Computed values

Formula, Symmetry, Case, Theory, Remark, Result
LiLa₂FeO₆, #148, "La-site Ca (Ca_La), site fraction 1/8", r2SCAN meta-GGA, not the ground state, unit cell dimension a 5.442 Å; unit-cell edge length c 13.03 Å; average distance from the impurity site to the 9 nearest atoms 2.624 Å; per-atom volume change ΔV/V0 -0.660 %
Sr₃Ga₃Al₂, #11, -, DFT (PBEsol), -, unit cell dimension a 4.617 Å; unit-cell edge length b 15.37 Å; unit-cell edge length c 6.075 Å